Calculations on rhombohedral Sr4SnO6 (R-3c) with HSE06 yield a calculated direct gap E_g^dir of 4.72 eV and a calculated band gap with SOC of 4.69 eV.
Calculations on monoclinic (C2H10N2)Br2 (C2/m) with HSE06 yield a calculated direct gap E_g^dir of 5.98 eV.